formula, system, theory, remark, result
InGaZnO4 (amorphous), "Ga atom (bonded to 5 O; 2.99 Å from the defect) at interstitial H (charge +1; as a hydroxyl; nearest metals In at 2.4 Å, Zn at 2.5 Å, Zn at 2.6 Å, In at 2.6 Å and Ga at 2.7 Å)", LAK on r2SCAN geometries, such values missed their lab check; a learned potential made the glass, ⁷¹Ga QCC (C_Q) -18.2 MHz
"amorphous mixed oxide of indium, gallium and zinc in the atomic proportions 1:3:2", "Ga atom (bonded to 4 O; 3.71 Å from the defect) at an O vacancy holding two H (charge +2; as one H on metal and a hydroxyl; the missing O was bonded to 1 Ga and 3 Zn; nearest metals Ga at 1.7 Å, Zn at 2.1 Å, Zn at 2.2 Å, Zn at 2.7 Å and Ga at 3.0 Å)", LAK on r2SCAN geometries, such values missed their lab check; a learned potential made the glass; includes a lasting rearrangement of the glass, ⁷¹Ga QCC (C_Q) 20.2 MHz
"amorphous mixed oxide of indium, gallium and zinc in the atomic proportions 2:3:1", "Ga atom (bonded to 4 O; 3.12 Å from the defect) at interstitial H (charge -1; as H on metal; nearest metals Zn at 1.6 Å, Ga at 2.6 Å, Ga at 2.7 Å, Ga at 3.1 Å and Ga at 3.1 Å)", HSE06 on r2SCAN geometries, such values missed their lab check; a learned potential made the glass; usually not the lowest form at this charge, ⁷¹Ga QCC (C_Q) -20.6 MHz
"indium gallium oxide (amorphous, 1 In per 1 Ga)", "Ga atom (bonded to 4 O; 3.69 Å from the defect) at an O vacancy (charge 0; the missing O was bonded to 2 In and 1 Ga; nearest metals In at 1.6 Å, In at 1.8 Å, Ga at 2.2 Å, Ga at 3.6 Å and Ga at 3.7 Å)", r²SCAN, such values missed their lab check; a learned potential made the glass, ⁷¹Ga QCC (C_Q) 22.3 MHz; η (EFG) 0.33
Ga2O3 (amorphous), "Ga atom (neighbours O at 1.85, 1.89, 1.91 and 2.28 Å; H at 1.59 Å; nearest metal Ga at 2.91 Å; 1.59 Å from the defect) at an O vacancy holding one H (charge +1; as H on metal; the missing O was bonded to 3 Ga; nearest metals Ga at 1.8 Å, Ga at 2.0 Å, Ga at 2.3 Å, Ga at 3.1 Å and Ga at 3.2 Å)", HSE06 on r2SCAN geometries, such values missed their lab check; a learned potential made the glass, ⁷¹Ga QCC (C_Q) -20.0 MHz; η (EFG) 0.19
"gallium zinc oxide (amorphous, 2 Ga per 1 Zn)", "Ga atom (bonded to 4 O and 1 H; to 4 O without the defect; 1.86 Å from the defect) at interstitial H (charge -1; as H on metal; nearest metals Ga at 1.6 Å, Ga at 1.9 Å, Ga at 2.6 Å, Zn at 2.7 Å and Zn at 3.2 Å)", HSE06 on r2SCAN geometries, "such values missed their lab check; a learned potential made the glass; usually not the lowest form at this charge; the sign means little, as η is near 1", ⁷¹Ga QCC (C_Q) 27.9 MHz